DFT results

## bare, unpassivated (110) NiAl, S atom (bonded to H and C, and to Ni of the surface) of intact adsorbed MeSH, adsorbed at a surface density of 1.08 × 10¹⁴ per cm²
r2SCAN ΔSCF on r2SCAN+rVV10 geometries results
remark: its lab check passed, but had no case like this
core-level S 2p3/2 binding energy (from the Fermi level, calibrated to one measured line): 163.79 eV